Calculated properties

When Ta₂RuOs (space group Fm3̄m) is calculated with r2SCAN+rVV10, the volume is 16 Å³/atom. We ran r2SCAN on Mn2O3 (space group R-3) and found that its net magnetic moment is 0.0 μB/atom. We ran r2SCAN+rVV10 on Ba₃Ti₂O₅Br₂ (space group I4/mmm) (remark: the magnetic order is undecided) and found that its largest atomic moment is 0.55 μB, its magnetisation is 0.00 T, its size of the spin polarisation at Fermi level is 0.00 % and its lead of parallel spins over the best other order is -4 meV per magnetic atom. We ran r2SCAN on NbMo₇ (312) (space group P4/mmm) and found that its surface energy is 3.1 J/m2. We ran r2SCAN on MnHf₃Ti₇WO₂₄ (space group P1) (remark: the magnetic order is undecided) and found that its largest atomic moment is 4.16 μB and its magnetisation is 0.14 T. When Ta₆Ga₂Ge₉As (001) (space group C2) is calculated with r2SCAN, the work function is 4.3 eV. When ZnBeSiO₄ (space group I4̄) is calculated with r2SCAN, the volume is 10 Å³/atom. When Cs2Mg3O4 (space group Ibam) is calculated with HSE06, the volume is 18 Å³/atom. We ran r2SCAN on Pb₁₅TcO₁₆ (space group I4mm) (remark: the magnetic order is undecided) and found that its largest atomic moment is 1.77 μB, its magnetisation is 0.05 T and its lead of parallel spins over the best other order is 0.0 meV per magnetic atom. We ran r2SCAN on IrSiS (space group P2₁/c) and found that its volume is 16 Å³/atom. We ran r2SCAN+rVV10 on SeS₃ (space group P2₁) and found that its net magnetic moment is 0.0 μB/atom. When LaBiO3 (space group C2/m) is calculated with r2SCAN, the formation energy is -2.5 eV/atom.